PBE0-D3(BJ)/SMD//B3LYP-D4 run on the aqueous cleavage of the Si-Ge bond of SiH(GeH3)2-GeH3 (a cluster model of SiGe) by water (helped by NH3), 3 further explicit waters, etchant at 1 mol/L, direct path with no adduct (remark: this method missed its lab check; the change with temperature is unreliable; ωB97M-V's barriers for Ge and SiGe are far above those from measured etch rates) finished: per-bond log10 TST rate (rate in s⁻¹) for 1 M etchant at T = 80 °C = 0.2
HSE06 on r2SCAN geometries run on amorphous Ga-Zn-O with Ga:Zn = 2:1, O atom (bonded to 2 Ga and 1 Zn; 3.93 Å from the defect) at interstitial H (charge -1; as a hydroxyl; nearest metals Zn at 2.4 Å, Ga at 2.4 Å, Ga at 2.4 Å, Zn at 2.5 Å and Ga at 2.6 Å) (remark: such values missed their lab check; a learned potential made the glass; metals trap two of the electrons; includes a lasting rearrangement of the glass) finished: ¹⁷O quadrupolar coupling constant C_Q = -5.45 MHz
HSE06 on r2SCAN geometries run on amorphous In-Ga-O with In:Ga = 3:1, O atom (bonded to 2 In and 1 Ga; 3.41 Å from the defect) at an O vacancy holding one H (charge -1; as H on metal; the missing O was bonded to 3 In and 1 Ga; nearest metals In at 2.1 Å, In at 2.2 Å, Ga at 2.5 Å, In at 2.7 Å and In at 3.6 Å) (remark: such values missed their lab check; a learned potential made the glass; it may ionize in a larger cell; metals trap two of the electrons, and in HSE06 such forms are almost never as stable as charge +1) finished: ¹⁷O quadrupolar coupling constant C_Q = 5.08 MHz
DD-PBE0 on HSE06 geometries run on monoclinic HfO₂ (P2₁/c), Lu_Hf–v_O, charge 0, spin 1/2, on the O site with 3 Hf at a mean 2.08 Å, about C1 symmetry, nucleus: Hf with 7 O at 2.04 to 2.25 Å, 3.38 Å from the atom with the most spin finished: site spin magnetisation (Voronoi-cell integration) = 0.005 electrons
r2SCAN+rVV10//rev-vdW-DF2 run on CH₃CH₂I(ads) → CH₂CH₂I(ads) + H(ads) on Rh(111) at a PF₃ precoverage of 3.0 nm⁻², cell cross-section 1.01 nm^2 (remark: the same calculation in rev-vdW-DF2 missed its lab check on clean surfaces' barriers; an adsorbed state may be short-lived; the slab's lower magnetic state isn't used; further bonds break past the saddle) finished: Ea,rev (from separately adsorbed products) = 0.61 eV
r2SCAN on r2SCAN+rVV10 geometries run on γ-InSe (R3m) doped with Cd on 2% of the In sites (3.4×10²⁰ cm⁻³), bulk layered crystal, periodic array of neutral dopants, site beside 3 Se and 1 In (in its layer's upper half, along z), at the undoped r2SCAN+rVV10 lattice, site symmetry 3m (remark: the same calculation in HSE06 missed its lab check; another form is close in energy, and other methods may prefer it) finished: SOC correction to m*_opt for the undoped host with rigid bands filled to the same hole density = 1 %
transition-state theory on r2SCAN+rVV10 run on clean InAs(001)-β2(2×4), reaction Al(CH3)3(g) → Al(CH3)2* + CH3* (dissociative adsorption) at the two atoms of one dimer (bare As and bare As), the dimer is a top one, 2.96 nm² cell (remark: this method missed its lab check on barriers) finished: log10 r (r in s⁻¹ per free site), from the gas phase at 1 Torr and 400 °C = -3.4, log10 r (r in s⁻¹ per free site), from the gas phase at 1 Torr and 550 °C = -2.7, log10 r (r in s⁻¹ per free site), from the gas phase at 1 Torr and 700 °C = -2.2, log10 of the rate constant in s⁻¹ from the adsorbed state at 400 °C = 2.3, log10 of the rate constant in s⁻¹ from the adsorbed state at 550 °C = 4.3, log10 of the rate constant in s⁻¹ from the adsorbed state at 700 °C = 5.6
HSE06 on r2SCAN geometries run on non-crystalline In–Ga–Zn oxide with [In]:[Ga]:[Zn] = 3:1:2, O atom (bonded to 3 In and 1 Zn; 3.66 Å from the defect) at interstitial H (charge +1; as a hydroxyl; nearest metals In at 2.5 Å, Ga at 2.5 Å, In at 2.6 Å, In at 2.7 Å and Zn at 2.8 Å) (remark: such values missed their lab check; a learned potential made the glass; the sign means little, as η is near 1) finished: ¹⁷O quadrupolar coupling constant C_Q = -2.18 MHz
ωB97X-V run on complex of WH₃(O)Cl with AlH₂Cl formed when WH₂(O)Cl₂ and AlH₃ exchange ligands in the gas phase, calculated as a singlet finished: O–Al bond length (additional bond between the reactants) = 1.89 Å, MBO of the extra O–Al bond between the two reactants = 0.61, q_Hirshfeld (first reactant fragment) = -0.04 e
r2SCAN run on wurtzite AlN (P6₃mc), As_Al defect, total magnetic moment 0 μB for q = 0 and 1 μB for q = -1 (remark: one charge is never the lowest (negative U); such values missed their lab check) finished: relaxation energy in charge state 0, from the equilibrium geometry of charge state -1 = 1.50 eV, dimensionless Huang–Rhys coupling constant S for the defect relaxing in charge state 0 from its charge -1 geometry = 35, effective vibrational energy ħΩ of the charge 0 state along the 0/-1 configuration coordinate = 40 meV, relaxation energy in charge state -1, from the equilibrium geometry of charge state 0 = 1.45 eV, dimensionless Huang–Rhys coupling constant S for the defect relaxing in charge state -1 from its charge 0 geometry = 43, effective vibrational energy ħΩ of the charge -1 state along the 0/-1 configuration coordinate = 30 meV
r2SCAN run on TiO₂ (P4₂/mnm), (101) cleavage, tetragonal rutile structure, split between adjacent oxygen planes spaced 0.97 Å apart finished: traction at a rigid opening displacement of 0.15 Å = 23.2 GPa, traction at a rigid opening displacement of 0.3 Å = 32.2 GPa, traction at a rigid opening displacement of 0.41 Å = 33.7 GPa, traction at a rigid opening displacement of 0.45 Å = 33.5 GPa, traction at a rigid opening displacement of 0.6 Å = 31.0 GPa, traction at a rigid opening displacement of 0.8 Å = 25.6 GPa
LAK on r2SCAN geometries run on P63mc phase of AlN incorporating 3.0×10²¹ Te atoms per cm³ in place of 6.25% of its N atoms, neutral dopants in a periodic supercell, undoped r2SCAN lattice parameters, without SOC (remark: not checked against measurements; the structure may be peculiar to so small a cell) finished: theoretical lowest minority-spin in-gap impurity band centre, E − E_VBM = 0.31 eV, theoretical bottom of the lowest in-gap impurity band (minority spin) above the VBM = 0.00 eV, theoretical top of the lowest minority-spin impurity band in the gap above the valence band edge = 1.40 eV, degree of occupation of the lowest minority-spin impurity band in the forbidden gap = 100 %, Te character of the lowest minority spin in-gap impurity band = 43 %, contribution of the neighbors of Te to the lowest minority-spin impurity band in the gap = 9 %
r2SCAN run on Ge (Fd-3m), W on Ge's site at the 30° Shockley partial, Burgers vector 1/6⟨112⟩, line along ⟨110⟩, glide plane (111), core structure: glide set, with its core atoms paired along the line, one defect per 16.1 Å of line finished: distance between W and its closest neighboring atom at the core, charge 0 = 2.48 Å, Löwdin atomic charge of W at the dislocation core (defect charge state 0) = 0.55 e, local magnetic moment of W at the dislocation core, charge state 0 (Hirshfeld partitioning) = 1.57 μ_B, lowest-energy site to core center distance (q = 0) = 4.4 Å, ΔV/V (Voronoi) of its most favorable site in the clean core (q = 0) = 0.3 %
HSE06 run on HfSiO4 (I41/amd), Al on Si's site next to B on Si's site, in its lowest form at each charge (remark: the pair may not be bound; not checked against measurements) finished: E(1−/2−) - E_VBM = 1.46 eV, ∂(ε(-1/-2) − E_VBM)/∂P = 0 meV/GPa, pressure coefficient of the (-1/-2) transition level relative to the conduction band, as depth below the CBM = 25 meV/GPa
r2SCAN on HSE06 geometries run on HfZrO4 (Pc), Si on Hf's site next to Si on Hf's site, polar orthorhombic phase, Hf and Zr in alternate (001) planes, charge -1, spin 1/2, about C1 symmetry, nucleus: Zr with 8 O at 2.15 to 2.62 Å, with the most spin (remark: this charge is never the stable one) finished: site spin magnetisation (Voronoi-cell integration) = 0.570 electrons
r2SCAN run on amorphous Ga2O3, Ga atom (with a share of the trapped electrons; neighbours O at 1.94, 1.94, 1.96 and 2.10 Å; nearest metal Ga at 2.40 Å; 1.88 Å from the defect) at an O vacancy holding one H (charge -1; as H on metal; the missing O was bonded to 3 Ga; nearest metals Ga at 1.6 Å, Ga at 1.9 Å, Ga at 2.1 Å, Ga at 3.2 Å and Ga at 3.4 Å) (remark: not checked against measurements; a learned potential made the glass; metals trap two of the electrons; without the cell's charged background, about 0.2 eV higher per unit of positive charge; with the core hole its sign may differ) finished: Ga 1s binding energy shift in the initial-state approximation, relative to the Ga mean in the pristine film = 0.21 eV, Ga 1s binding energy shift without final-state effects, relative to the same atom in the absence of the defect = 0.00 eV
r2SCAN+rVV10 run on GeS₂ in non-crystalline form, reaction Ge-S + HBr → Ge-Br + H-S of one molecule with one Ge-S bond, at a typical Ge–S–Ge linkage of 98°, breaking bond 2.21 Å, target Ge bonded to 4 S, leaving S to 2 Ge (remark: a learned potential made the glass; other bonds change too) finished: zero-point vibrational energy correction to the reaction energy (isolated molecule and bare glass as reactants) = 0.07 eV
DD-PBE0 on r2SCAN geometries run on silver interstitial in methylated silica glass (SiCOH) with two methyls per three silicon atoms, charge state +1, averaged over cells (remark: not checked against measurements; the glass is a bond-switching model) finished: migration energy barrier to a distance of 10 Å, referenced to the lowest site = 0.67 eV
HSE06 run on wurtzite CdSe, Fᵢ defect (remark: a lower state may be missing; spin-orbit coupling matters here, and is left out; this method missed its lab check) finished: E(1+/1−) - E_VBM = 0.38 eV
G0W0@ωB97X-D3(BJ)//ωB97X-D3(BJ) run on gaseous RuH(CO)2, name: dicarbonylhydridoruthenium (remark: not checked against measurements) finished: ionization energy of occupied level 7, counted from the highest, degenerate levels grouped = 11.5 eV, ionization energy of occupied level 8, counted from the highest, degenerate levels grouped = 14.1 eV, ionization energy of occupied level 9, counted from the highest, degenerate levels grouped = 15.9 eV, ionization energy of occupied level 10, counted from the highest, degenerate levels grouped = 16.2 eV, ionization energy of occupied level 11, counted from the highest, degenerate levels grouped = 18.9 eV, ionization energy of occupied level 12, counted from the highest, degenerate levels grouped = 19.0 eV
r2SCAN+rVV10//rev-vdW-DF2 run on COOH(ads) → CO₂(ads) + H(ads) on RuAl(110) with mixed Al/Ru termination (remark: the same calculation in rev-vdW-DF2 missed its lab check; the slab's lower magnetic state isn't used) finished: transition-state energy relative to the adsorbed reactant = 1.02 eV
r2SCAN with semicore states run on non-crystalline In–Ga–Zn oxide with [In]:[Ga]:[Zn] = 3:2:1, Zn atom (bonded to 4 O at 1.95 to 2.13 Å), melt-quench model no. 8, without defects (remark: such values missed their lab check; a learned potential made the glass) finished: C_Q(⁶⁷Zn) = 28.7 MHz
ωB97X-D3(BJ) run on WH₂Cl₃ + AlH₃ → WH₃Cl₂ + AlH₂Cl (gas-phase ligand exchange) finished: W-H distance (new bond, first product) = 1.68 Å, first-product Mayer bond order for the newly created W–H bond = 0.91, net atomic charge of W in the first product by Hirshfeld partitioning = 0.41 e, Al-Cl bond length in the second product (bond formed by the reaction) = 2.10 Å, Al-Cl Mayer BO (bond formed, product 2) = 1.18, Hirshfeld charge on Al in the second product = 0.52 e
HSE06 on r2SCAN geometries run on fluorinated bixbyite In2O3(111), with 10.1 F per nm², recoil ejection of O from the surface, O sitting 1.27 Å below the top atom, 3-fold coordinated to substrate In, kicked straight out along the normal, lateral cell area 1.78 nm², 0 K (remark: not checked against measurements) finished: unrelaxed removal energy of neutral O (all atoms fixed) = 6.27 eV
PBE0-D3(BJ)//ωB97X-D3(BJ) run on oxidative addition reaction IrCl₃ + CH₃OH → IrH(CH₃O)Cl₃ in the gas phase (remark: the same calculation in ωB97M-V missed its lab check on activation energies; strong spin-orbit coupling is left out) finished: transition-state enthalpy relative to the separated reactants at 298 K for the triplet pathway = 38.6 kJ/mol
HSE06 run on α-Al₂O₃, Ni_Al defect, -2 charge state, S = 1/2, symmetry close to C1 finished: integrated spin density summed over all Al sites = 0.00 electrons, integrated spin density summed over all Ni sites = 0.95 electrons, integrated spin density summed over all O sites = 0.06 electrons
PBEsol on HSE06 geometries run on 3C-SiC (F-43m), Au_Si defect, 3C polytype, charge 0, spin 3/2, about Td symmetry, nucleus: Si with 4 C at 1.88 to 1.89 Å, 6.18 Å from the atom with the most spin, mean of 12 alike (remark: the isotropic part lacks core polarization) finished: isotropic ²⁹Si hyperfine parameter A_iso = -0.53 MHz, anisotropic ²⁹Si hyperfine constant b (A∥ = a + 2b) = -0.37 MHz
r2SCAN+rVV10 run on Si0.5Ge0.5(100), with OH on each dimer's Si and H on its Ge, on alternate sides of the row, band of the symmetric Si-C stretch of CH3 bonded to Si (mixed with the symmetric Si-O stretch of O bonded to two Si; the lower in wavenumber of 2 such; one mode per cell) at the reacting site after the step O-H* + SiMe3(NMe2) → O-SiMe3* + HNMe2, 1.2 nm² cell (remark: one random arrangement of the alloy; the product may have lower forms) finished: harmonic normal-mode frequency = 575 cm⁻¹, harmonic frequency ω of the deuterated analog (D for H) = 527 cm⁻¹
LDA run on uncharged 180° domain wall in the SnS-prototype SnGeSe₂ monolayer with germanium and selenium above and tin and selenium below, wall initially centred on an upper-metal row, two walls per 10-cell supercell (remark: not checked against measurements; the wall may be at a saddle, and functionals differ widely) finished: domain-wall energy per unit length (negative when stripes are favoured) = 28.61 meV/Å, DW width, steepest-gradient estimate between rows = 7.9 Å, maximum polar displacement between domain walls normalized to the single-domain value = 0.98
ωB97M-V/SMD//B3LYP-D4 with no outer waters run on binding of Cl⁻ to [SnCl₂(H₂O)] in water to give [SnCl₃]⁻ and H₂O (remark: this method missed its lab check; the method's mean absolute error on like measurements is 9.3 log units) finished: log10 of the complex formation constant at 25 °C = 8.7, standard molar Gibbs energy of reaction at 25 °C = -49.8 kJ/mol
r2SCAN on r2SCAN+rVV10 geometries run on hydrogenated amorphous silicon carbonitride (SiCN:H) with 21% H (modelled as Si46N32C26H28), reaction Si-N + H2 → Si-H + H-N of one molecule with one Si-N bond, at one 1.87 Å bond picked for a low transition state, with the attacked Si bonded to 3 N and 1 C, and the leaving N to 3 Si at angles of 108° and 133° to the bond (remark: not checked against measurements; the glass is a bond-switching model; this glass's gap and easiest reactions may be those of defects) finished: encounter complex energy relative to the infinitely separated molecule and glass = 1.09 eV
PBEsol on r2SCAN+rVV10 geometries run on (0001)-oriented wurtzite Al₀.₆₇Sc₀.₃₃N between shorted (110)-oriented molybdenum electrodes, 8 cation planes thick, ordered alloy with zigzag chains of the rarer cation, bcc Mo strained to fit the film, abrupt single-domain model, with Ta in place of the metal of the electrode's first plane at its top interface (remark: not checked against measurements) finished: interface-averaged electron Schottky barrier in the up-polarized state minus that in the down-polarized state = 0.12 eV, net energy change on reversing the polarization from down to up = 0.18 J/m²